Task: estimate the PET-OMat-S (machine-learned potential) result for InBa$_8$N$_4$ [R-3m].
Answer: elastic constant C$_{44}$ 3.47 GPa, VRH Poisson's ratio 0.322, longitudinal sound speed in the polycrystalline material 2.377 km/s, polycrystalline shear wave velocity 1.218 km/s and θ$_D$^el 121.0 K